DFT results

At the PBEsol level, a neutral vacancy on the In sublattice ($\mathrm{V_{In}}$) in LiIn [Pm$\bar{3}$m] (32-atom cell) shows a density of states within about 0.4 eV of the Fermi level of 0.327 states/eV per atom.
As measured, Cu (Fm-3m) has a mean surface energy of 1.67 J/m² (near melting point). According to LDA (VWN), the (111) surface of Cu [Fm-3m] (10.3 Å film) (remark: doubtful: it includes the strain energy of another functional's geometry) has a surface energy of 1.8 J/m².
At the PBE+D3(BJ) level, a 2D sheet of BiSbSe$_{2}$Te [R$\bar{3}$m] (2 layers) shows a mean distance to the nearest neighbour of 2.903 Å, a height between the outermost atoms of 16.90 Å and a mean spacing of the layers of 9.756 Å.
According to r²SCAN, Au at the Ni position ($\mathrm{Au_{Ni}}$) in C15 HfNi$_{2}$ (1 in 16) (remark: doubtful: it includes the strain energy of another functional's geometry) has a substitution energy of 0.5 eV.
Experimentally, ZnO (P63mc) has an ionisation energy of 7.82 eV (photoemission threshold). According to PBEsol, the (110) surface of rock-salt ZnO [Fm-3m] (6.0 Å film) has an ionization potential of 5.3 eV.
At the PBEsol+D3(BJ) level, a sheet of In2TeSe [R3m] (1 layer) (remark: doubtful) shows an electron affinity of 4.1 eV.
At the SCAN level, the (100) face of ZrHfO$_{4}$ [I$\bar{4}$m2] (8.1 Å film) (remark: doubtful: it includes the strain energy of another functional's geometry) shows a surface energy of 1.1 J/m².
At the r²SCAN level, SnPb$_{3}$Si$_{4}$C$_{5}$Ge$_{3}$ [Pm] shows an energy of formation of 0.6 eV per atom.
According to PBE, Cd$_{3}$HgTe$_{4}$ [P$\bar{4}$3m] has a density of 5.977 g/cm³, a mean distance to the nearest neighbour of 2.868 Å, a lattice constant a of 6.628 Å, a mean distance from Hg to its 4 nearest neighbours of 2.880 Å and a mean distance from Cd to its 4 nearest neighbours of 2.867 Å.
According to rev-vdW-DF2, GeBi$_{2}$Te$_{4}$ [R$\bar{3}$m] has a mean electron mass of 0.12 electron masses.
According to PBEsol, a neutral vacancy on the Ga sublattice ($\mathrm{V_{Ga}}$) (6-fold site) in Pt$_{2}$Ga$_{3}$ [P$\bar{3}$m1] (30-atom cell) has a density of states within about 0.4 eV of the Fermi level of 0.253 states/eV per atom.
According to PBEsol, the (11-20) surface of RuIr [R-3m] (5.4 Å film) (remark: doubtful: it includes the strain energy of another functional's geometry) has a surface energy of 3.3 J/m².
According to r²SCAN, a neutral vacancy on the S sublattice ($\mathrm{V_{S}}$) (site 3 of 3) in NbWS$_{3}$Se [P3m1] (24-atom cell, from the pure elements) (remark: doubtful: it includes the strain energy of another functional's geometry) has a defect formation energy of 2.5 eV.
According to PBE, a neutral H interstitial defect ($\mathrm{H_{i}}$) in Na$_{3}$As [P6$_{3}$/mmc] (24-atom cell, Na-rich) (remark: doubtful: it includes the strain energy of another functional's geometry) has a defect formation energy of 1.0 eV.
Experimentally, Ti (P63/mmc) has a mean surface energy of 1.7 J/m². According to MEAM (force field), the (11$\bar{2}$0) face of alpha-Ti (5.9 Å film) has a surface energy of 2.3 J/m².
According to r²SCAN, CuAl2-type Zr$_{2}$Ni has a density of states within about 0.2 eV of the Fermi level of 0.960 states/eV per atom.